HSE gives the Y_{Hf}-v_{O} associate in o-HfO2 (Pca21) (charge +2, spin 1/2, on the O site with 3 Hf at a mean 2.10 Å, about C1 symmetry, nucleus: Hf with 7 O at 2.01 to 2.25 Å, 3.09 Å from the atom with the most spin) (remark: the electron may be partly the host's own) a spin-up minus spin-down electron count in the atom's Voronoi cell of -0.006 electrons and a d contribution to the site's PAW-sphere spin magnetisation of -0.006 electrons.
HSE gives C on Si's site next to N on C's site in 3C-SiC (F-43m) (3C polytype, charge 0, spin 1/2, about C3v symmetry, nucleus: Si with 4 C at 1.87 to 1.91 Å, 2.66 Å from the atom with the most spin, mean of 3 alike) a spin-up minus spin-down electron count in the atom's Voronoi cell of 0.032 electrons, an integrated s spin density inside the atomic PAW sphere of 0.005 electrons, a local p-channel spin population (PAW-sphere projection) of 0.006 electrons and a d contribution to the site's PAW-sphere spin magnetisation of 0.006 electrons.